Simulation summary

Calculations on Ge on the C site (GeC) in monoclinic tetraboron carbide (B4C) in No. 8 (on the 2a site with 6 B neighbours at a mean 1.74 Å) with HSE06 yield a nearest-neighbour distance dNN of Ge (neighbour: B), charge 0 of 1.84 Å and a displacement of Ge from the lattice site in charge state 0 of 0.22 Å.